DFT results

Within PBEsol, KLaTi2O6 (I-42m) (+1.5% biaxial strain in the (001) plane) is found to have a strain energy Es of 5.421 meV/atom and an average in-plane normal stress (+ tensile, − compressive) of 4.853 GPa.
cubic bismuth antimonide (#216) was studied in MS2, where its electronic density of states near the Fermi level (within about 0.2 eV) equals 0.506 states/eV per atom, its average Fermi velocity equals 5.829 10⁵ m/s and its structural energy difference relative to the P2/m form equals 331.3 meV/atom.
Nb2WRuO8 (Cmm2) (+2% biaxial strain in the (001) plane) was studied in PBE, where its first-shell Ru bond distance (max.) equals 2.089 Å and its perpendicular strain ε⊥ along the (001) normal equals -1.569 %.
orthorhombic ordered Sn0.5Ge0.5O2 (#31) was studied in rigid-ion Morse (force field), where its average volume per atom equals 10.6 Å³ per atom.
cubic nickel monoantimonide (#225) was studied in LAK (remark: doubtful: it includes the strain energy of another functional's geometry), where its structural energy difference relative to the P63/mmc form equals 308.1 meV/atom.
Within PBE, tetragonal VAlN (#129) is found to have an electronic density of states near the Fermi level (within about 0.2 eV) of 0.575 states/eV per atom.
Within PET-OMAD-S+D3(BJ) (machine-learned potential), MgAl2SiO6 (P-3m1) (+3% biaxial strain in the (0001) plane) is found to have an average volume per atom of 10.4 Å³ per atom.
Within EAM (force field), monoclinic PtNiCu2 (#12) (at 3 GPa) (remark: without LO-TO splitting) is found to have a highest optical phonon frequency at Γ of 294 cm^-1.
Within r2SCAN, TaNbCN (Cm) (+2.4% uniaxial strain along [100]) is found to have a calculated band gap of 0.00 eV.
Within PBEsol, tetragonal Mg2CdZnO4 (#123) (biaxially strained by +2% in the (110) plane) is found to have a perpendicular strain ε⊥ along the (110) normal of -1.410 %.
Within PBE+D3, trigonal ordered MgBr1.5I0.5 (#156) is found to have a conduction-band effective mass of 0.29 mₑ.
tetragonal BaAg2O2 (#141) was studied in PET-OMat-S (machine-learned potential), where its average volume per atom equals 19.3 Å³ per atom.